| formula | system | theory | remark | result |
|---|---|---|---|---|
| β-Si₃N₄(0001) terminated with 6.0 NH₂ and 6.0 NH groups per nm² | reaction N-H* + SiMe3(OMe) → N-SiMe3* + MeOH (first ligand exchange), 1.50 nm² surface cell | ωB97M-V//r²SCAN+rVV10 | r2SCAN+rVV10 missed its lab check on barriers | Ea from the adsorbed state 1.47 eV; ETS relative to separated reactants 0.96 eV; Eb,rev referenced to the adsorbed products 1.06 eV; overall kinetic barrier for reaction and desorption (largest cumulative climb between any state and a later one) 1.47 eV |
| otherwise hydrogen-covered silicon (110) surface | reaction SiH3Cl(g) → SiH3* + Cl* (dissociative adsorption) at two top atoms that surface each other across a trough (bare Si and bare Si), 1.25 nm² surface cell | rev-vdW-DF2//r²SCAN+rVV10 | r2SCAN+rVV10 missed its lab check on barriers | Ea from the adsorbed state 0.22 eV; ETS relative to separated reactants -0.02 eV; activation energy of the reverse reaction 2.33 eV; energetic span δE, max(Ej − Ei) with state j after state i 0.22 eV |
| amorphous SiO2 with 4.1 OH per nm² | reaction O-H* + O-Si(OEt)3* → (O)2Si(OEt)2* + EtOH (later ligand exchange; following O-H* + Si(OEt)4 → O-Si(OEt)3* + EtOH; the grafted Si is bonded to one O of the surface), 1.45 nm² cell | RPBE//r²SCAN+rVV10 | r2SCAN+rVV10 missed its lab check on barriers; one patch of a glass that a learned potential made | ΔE‡ 1.57 eV; Eb,rev referenced to the adsorbed products 0.79 eV |
| otherwise clean Si(001)-2×1, with its top three layers of Ge | reaction Cl* + H* → HCl(g) (recombinative desorption) at the two atoms of one dimer (Ge-Cl and Ge-H), 2.36 nm² surface cell | RPBE//r²SCAN+rVV10 | r2SCAN+rVV10 missed its lab check on barriers | ΔE‡ 1.63 eV; Eb,rev referenced to the adsorbed products 0.12 eV |